ThSb2 [Cmme], neutral B interstitial, under +1.5% of biaxial strain in the (110) plane, 24-atom cell | GGA-PBEsol | density of states within about 0.4 eV of the Fermi level 0.374 states/eV per atom
NbSSe [#187], neutral Vac_Nb (next to 6 Se), 24-site supercell | LDA (remark: doubtful) | density of states within about 0.4 eV of the Fermi level 0.588 states/eV per atom